DFT results

At the optB88-vdW level, the (101) surface of TaMoN in P4/nmm (5.7 Å film) (remark: doubtful: it includes the strain energy of another functional's geometry) shows an E$_{surf}$ of 3.53 J/m².

According to PET-OMat-S (machine-learned potential), FeRu3Zn12 in Amm2 has a B$_{0}$ of 130 GPa.

According to HSE06, the Al$_{\mathrm{Fe}}$ defect in Ni-Fe compound Ni$_{3}$Fe in #194 (substituted fraction x = 1/6) has a N(E) within ~0.4 eV of E$_{F}$ of 0.255 states/eV per atom, a DOS spin polarization near E$_{F}$ of -20.68 %, a total spin moment m$_{s}$ of the cell of 28.81 Bohr magnetons and a maximum site-projected spin moment of 3.463 Bohr magnetons.

According to r2SCAN, the La-Ce-Sn-Bi compound La$_{2}$CeSn$_{3}$Bi$_{6}$ in #12 has a N(E) within ~0.4 eV of E$_{F}$ of 0.915 states/eV per atom, a G$_{Hill}$ of 14.09 GPa, a polycrystalline Young's modulus (Hill) of 38.98 GPa, a highest Γ-point phonon frequency of the simulation cell of 113.7 1/cm, an energy of mixing ΔE$_{mix}$ (reference states: LaSnBi$_{2}$ and CeSnBi$_{2}$, both in space group P4/mmm) of -2.073 meV atom⁻¹ and a Poisson's ratio (Voigt–Reuss–Hill average) of 0.384.

At the r2SCAN level, the Ti$_{\mathrm{Ba}}$ defect (8-fold site) in Ba$_{3}$SiO$_{5}$ in #140 (substituted fraction x = 1/12) shows a length of lattice vector a of 7.205 Å, a c of 11.45 Å, a mean distance between the dopant and its 8 nearest neighbours of 2.709 Å and a change in average atomic volume of -1.039 %.

At the HISS level, an Y atom occupying a Ba lattice site in Ba<sub>2</sub>LaO<sub>6</sub>Ru in P-1 (1 in every 6 substituted) (remark: not the ground state; doubtful) shows a calculated largest energy gap near the Fermi level of 1.556 eV.

At the PBEsol level, the (11-20) surface of Pt3Cu4 in R3m (4.0 Å film) shows a N(E) within ~0.2 eV of E$_{F}$ of 1.218 states/eV per atom.

At the TM level, the Ga$_{\mathrm{Ni}}$ defect in palladium nickel germanide PdNiGe in #129 (dopant: Ga, 12.5%) shows a N(E) within ~0.4 eV of E$_{F}$ of 0.423 states/eV per atom.